| Formula | Space group | Functional | Result |
|---|---|---|---|
| Rb2HfSI4 | P4/mmm | r²SCAN+rVV10 | density 4.54 g/cm³; energy above competing phases 53 meV/atom; cohesive energy 3.65 eV/atom |
| Zr12Co4As13 | P-3m1, trigonal | DFT-r2SCAN | density 6.98 g/cm³; energy above competing phases 61 meV/atom; cohesive energy 5.35 eV/atom; states at Fermi level 0.21 per eV per atom |